Computed values

formula, space group, system, functional, result
HfTeO5, P21/c, "wavelength: 193, thickness: 2000, diameter: 80, bias: 5, gap: HSE06, bands: semilocal", "a photodiode's simulation (drift-diffusion, with HSE06's gap and AMSET on r²SCAN's bands)", photodiode bandwidth 2.35 GHz; quantum efficiency at 193 nm 100 %; bandwidth-efficiency product 2.35 GHz; saturation current density 254.8 A/cm²
HgIn2S4, Fd-3m, -, "a photodiode's simulation (drift-diffusion, with HSE06's gap and AMSET on r²SCAN's bands)", photodiode bandwidth 10.51 GHz; bandwidth-efficiency product 10.51 GHz; saturation current density 661.2 A/cm²; quantum efficiency at 355 nm 100 %